DFT results

* Sr2ScTaO6 (P4/mmm): hybrid DFT (HSE06) formation enthalpy -3.28 eV per atom
* MoHf3N4 (Pmm2, orthorhombic): r²SCAN+rVV10 formation enthalpy -1.63 eV per atom
* RhTi6Te2 (P-62m, hexagonal): DFT (PBEsol) formation enthalpy -0.54 eV per atom
* D019 Ir3W: DFT (PBEsol) formation enthalpy -0.36 eV per atom
* Na2CdSbH (P4/mmm): hybrid DFT (HSE06) (remark: doubtful: it includes the strain energy of another functional's geometry) formation enthalpy -0.22 eV per atom
* Zr3Cu2AuAl3 (P-62m): hybrid DFT (HSE06) formation enthalpy -0.52 eV per atom
* TaGeAs (P3_212, trigonal): DFT (r2SCAN) formation enthalpy -0.13 eV per atom
* MoFe8 (I4/mmm): PET-OMat-S (machine-learned potential) formation enthalpy 0.03 eV per atom